Simulation summary

We ran optB86b-vdW on ZrAu$_3$ (P6$_3$/mmc, hexagonal) and found that its volume is 18.4 Å3/atom.
When VMoSi$_3$Ge (Cm, monoclinic) ((100) biaxial strain, ε = +4.5%) is calculated with r2SCAN+SOC, the computed band-gap energy is 0.00 eV.
We ran DFT (r2SCAN) on HfPb$_2$GeO$_8$ (Cmm2, orthorhombic) (at the lattice parameters of HfSn$_2$GeO$_8$) and found that its mean nearest-neighbour (NN) spacing is 1.945 Å and its average nearest-neighbor distance at the 6-coordinate Pb site is 2.112 Å.
When Bi2TaNbO8 (C2) is calculated with DFT (PBEsol), the average ε$_∞$ is 6.671 and the n$_∞$ (orientational average) is 2.583.
When HfTaW (Imma, orthorhombic) is calculated with HISS+SOC, the volume is 19.0 Å3/atom.
We ran hybrid DFT (HSE06) on ordered Ge$_{0.75}$Sn$_{0.25}$O$_2$ (Pmmm, orthorhombic) and found that its computed band-gap energy is 3.13 eV.
We ran DFT (PBEsol) on CGe$_7$ (Pmm2, orthorhombic) and found that its transverse elastic wave velocity in the polycrystal is 3.179 km s⁻¹ and its Debye temperature derived from elastic moduli is 388.0 K.
We ran WC on Cu$_2$SnO$_2$ (C2/c, monoclinic) (remark: doubtful) and found that its reciprocal of the direction-averaged inverse hole effective mass is 0.900 m₀.
When KTlCu$_2$Br$_4$ (I222, orthorhombic) is calculated with hybrid DFT (HSE06), the volume is 32.7 Å3/atom.
When Li$_2$InAlSeS$_3$ (P1, triclinic) is calculated with PET-MAD-S 1.6 (machine-learned potential) (remark: without LO-TO splitting), the maximum zone-center phonon frequency (no LO-TO splitting) is 428 cm-1.
We ran rSCAN on Zn2SiO4 (I-42m) and found that its electron band mass is 0.37 m₀.
We ran hybrid DFT (HSE06) on V$_5$Si (R$\bar{3}$m, rhombohedral) (at the lattice parameters of Ti$_5$Si) (remark: doubtful: a control may not isolate what it is meant to, or may not be quite as described) and found that its N(E) within ~0.2 eV of E$_F$ is 1.019 states/eV per atom.
We ran HISS on CsBaBr$_3$ (I4/mcm, tetragonal) (remark: without LO-TO splitting) and found that its maximum zone-center phonon frequency (no LO-TO splitting) is 145 cm-1.
When ScRhPd$_2$ (P4/mmm, tetragonal) is calculated with r2SCAN+rVV10, the ΔE$_f$ is -0.74 eV per atom.
When Ir3PtSi4 (P4/mmm) is calculated with rVV10 (remark: doubtful: it includes the strain energy of another functional's geometry), the ΔE$_f$ is -0.12 eV per atom.
When BaInGeH (P3m1, trigonal) is calculated with hybrid DFT (HSE06), the volume is 23.9 Å3/atom.